| crystal | space group | theory | result |
|---|---|---|---|
| Co5Ga3Ge2 | Cmcm, No. 63 | r²SCAN | total magnetic moment per atom 0.00 Bohr magnetons per atom |
| Ba3Zn2Ga2 | C2/m, No. 12 | r²SCAN | Ba 5p orbital occupancy per atom 6.0; occupied Ba 5p band centre relative to EF -14.11 eV; Zn 3d orbital occupancy per atom 10; occupied Zn 3d band centre relative to EF -7.40 eV; Ga 4s orbital occupancy per atom 1.5; occupied Ga 4s band centre relative to EF -5.84 eV |
| Dy3Ni19B10 | C2/m, No. 12 | r²SCAN | PDOS(EF) of dysprosium 5d orbitals per eV per atom of Dy 0.32; PDOS(EF) of nickel 3d orbitals per eV per atom of Ni 0.60; PDOS(EF) of boron 2p orbitals per eV per atom of B 0.28 |
| Cu3SbSe4 | P-43m | r²SCAN | real dielectric function ε1(633 nm) 6.1; ε2 at 633 nm 6.8 |
| TlAgIrBr6 | P312, No. 149 | r2SCAN+rVV10 | total magnetic moment per atom 0.10 Bohr magnetons per atom |
| Hf6Rh5Zn | Immm, No. 71 | r²SCAN | mean Bader atomic volume of hafnium 13.7 Å³; mean Bader atomic volume of rhodium 22.0 Å³; mean Bader atomic volume of zinc 16.6 Å³ |
| TiFeNiIr | Pmmm, No. 47 | r²SCAN | reflectance at 450 nm 65 %; reflectance at 550 nm 67 %; reflectance at 633 nm 64 %; reflectance at 650 nm 63 % |
| CuAuZn2 | I4/mmm, No. 139 | r²SCAN | unscreened Drude ħω_p 9.27 eV; minimum unscreened plasma energy over polarizations 8.99 eV; ħω of the lowest plasmon 11.48 eV; plasmonic figure of merit −ε′/ε″ at 633 nm 1.7; αs (opaque sample) 19 %; visible light transmittance of a 10 nm film 37 % |
| Na2LiSnBr6 | R3 | r2SCAN+rVV10 | V/N 29.1 Å^3/atom |
| NpGe2F8 | C2/m, No. 12 | r2SCAN+rVV10 | Ge 4p orbital occupancy per atom 1.0; germanium 4p band centre (filled states only, valence band top at zero) -3.68 eV; F 2p orbital occupancy per atom 5.5; fluorine 2p band centre (filled states only, valence band top at zero) -4.24 eV |
| Ba2YScTe5 | Cmc21, No. 36 | r2SCAN+rVV10 shifted to the HSE06 gap | refractive index in the long-wavelength limit 2.72; high-frequency dielectric constant 7.38; refractive index n (λ = 589 nm) 3.22; long-wavelength birefringence 0.092; birefringence at a wavelength of 589 nm 0.172; energy at which direct absorption first reaches 1 per micrometre 2.16 eV |
| Ni5PtZn2 | Cmmm, No. 65 | r²SCAN | V/N 11.7 Å^3/atom |
| CaMgPtGa | C2/m, No. 12 | r²SCAN | V/N 21.0 Å^3/atom |
| CoRh2Pt3 | P21/m, No. 11 | r²SCAN | Co 3d orbital occupancy per atom 7.5; occupied Co 3d band centre relative to EF -2.87 eV; Rh 4d orbital occupancy per atom 8.2; occupied Rh 4d band centre relative to EF -2.82 eV; Pt 5d orbital occupancy per atom 8.9; occupied Pt 5d band centre relative to EF -3.69 eV |
| Tl2MnTi2Se6 | C2/m | r2SCAN+rVV10 | me* at 5° from a 0.62 m0; electron effective mass at 5° from the normal to the ab plane 1.6 m0; electron effective mass along b 2.2 m0 |
| LaNbPO | P4/nmm, No. 129 | r²SCAN | abs(CQ) for O 0.670 MHz; position of the highest-frequency peak in the oxygen NQR spectrum 0.201 MHz |
| TiCu2Au | Fm-3m | r²SCAN | V/N 13.9 Å^3/atom |
| Sr2Au4Ga3Bi | P-4m2, No. 115 | r²SCAN | abs(CQ) for Bi 255 MHz; position of the highest-frequency peak in the bismuth NQR spectrum 42.6 MHz |
| Cu3F8 | P21/c | r²SCAN | electron effective mass at 19° from the normal to the ab plane 3.6 m0; electron effective mass along b 5.6 m0; me* at 19° from a 19 m0 |
| Sc6NiGe2 | P-62m, No. 189 | r²SCAN | bulk modulus B0 84 GPa |
| YCoSn2 | P-1, No. 2 | r²SCAN | Co–Sn nearest-neighbor distance 2.46 Å; Y–Sn nearest-neighbor distance 3.16 Å |
| C20H19NO4S | P1, No. 1 | r2SCAN+rVV10 | average C Bader charge 0.23 e; average H Bader charge 0.07 e; average O Bader charge -1.19 e; average N Bader charge -1.28 e; average S Bader charge 0.03 e |
| Mg2IrH5 | I4mm, No. 107 | HSE | calculated band gap Eg 1.21 eV |
| NaLi2BP2O8 | P-1 | r2SCAN+SOC | magnitude of the valence-band spin splitting 0.00 meV; valence-band spin-splitting constant 0.00 eV Å; CB spin splitting 0.00 meV; linear spin-splitting coefficient of the conduction band 0.00 eV Å |
| Y4Fe3Ga16 | P4/mmm, No. 123 | r²SCAN | Fe–Ga nearest-neighbor distance 2.42 Å; dNN(Ga–Ga) 2.59 Å; Y–Ga nearest-neighbor distance 3.01 Å |
| LiCeZnAs2 | P3m1, No. 156 | r²SCAN | average Li Bader charge 0.86 e; average Ce Bader charge 1.63 e; average Zn Bader charge 0.49 e; average As Bader charge -1.49 e |
| Sc3ZnO | C2/m, No. 12 | r²SCAN | real dielectric function ε1(633 nm) -2.0; ε2 at 633 nm 14 |
| Ba2BiScS5 | Cmc21, No. 36 | HSE | calculated Eg^dir 1.62 eV; calculated band gap with SOC 1.42 eV; calculated Eg^dir (with SOC) 1.43 eV |
| Zr4NiIr | I422, No. 97 | r²SCAN | abs(CQ) for Ni 4.62 MHz; position of the highest-frequency peak in the nickel NQR spectrum 2.31 MHz |
| CaLa2In3Te6 | C2/m, No. 12 | r2SCAN+rVV10 | PDOS(EF) of calcium 3d orbitals per eV per atom of Ca 0.18; PDOS(EF) of lanthanum 5d orbitals per eV per atom of La 0.28; PDOS(EF) of lanthanum 4f orbitals per eV per atom of La 0.054; PDOS(EF) of indium 5s orbitals per eV per atom of In 0.56; PDOS(EF) of indium 5p orbitals per eV per atom of In 0.022; PDOS(EF) of tellurium 5s orbitals per eV per atom of Te 0.017 |
| Ca2RhPt2 | Immm, No. 71 | r²SCAN | V/N 20.7 Å^3/atom |
| ordered TaTe0.5S1.5 | Imm2, No. 44 | r2SCAN+rVV10 | CIELAB lightness L* 59; redness (a*) -7; CIE b* -3; CIELAB chroma 8 |